Within hybrid DFT (HSE06), InLuO₈Ta₂ (P2, monoclinic) (remark: doubtful: it includes the strain energy of another functional's geometry) is found to have a formation energy referenced to the P2/c phases of InTaO₄ and LuTaO₄ of 5.163 meV per atom.